Simulation summary

HSE06 run on cubic CaF2, (311) surface plane, film thickness 16.3 Å finished: theoretical band gap = 7.6 eV [experiment: bulk CaF2 (Fm-3m): band gap 12.5 eV]
PBEsol run on ordered AlAs0.875Sb0.125 (Cm) finished: lattice constant a = 13.44 Å, lattice constant b = 4.058 Å, lattice constant c = 14.04 Å
optB86b-vdW run on ordered GeS0.375Se0.625 (P1), neutral vacant Ge site (site 1 of 6), cell size N_atoms = 32 finished: theoretical widest gap near the Fermi level = 1.033 eV, theoretical gap between filled and empty levels = 0.000 eV
HSE06 run on ordered HgS0.5Se0.5 (I-42d), neutral vacant S site, cell size N_atoms = 32 finished: theoretical widest gap near the Fermi level = 0.897 eV, theoretical gap between filled and empty levels = 0.897 eV
LDA run on Sc3Se2S (Immm), (001) surface plane, film thickness 22.8 Å (remark: doubtful: it includes the strain energy of another functional's geometry) finished: surface energy = 0.9 J/m²
r2SCAN+D3(BJ)-ATM+SOC run on IrPS3Se (C2/m), isolated sheet, number of layers: 1 (remark: doubtful: it includes the strain energy of another functional's geometry) finished: formation energy = -0.4 eV per atom
r²SCAN run on KIrS2 (R3m), (11-20) surface plane, film thickness 9.2 Å finished: electron affinity = 3.0 eV
r²SCAN run on Ga4AlN2As3 (R3m), neutral As vacancy (site 2 of 3), 30-atom cell finished: density of states within about 0.4 eV of the Fermi level = 0.145 states/eV per atom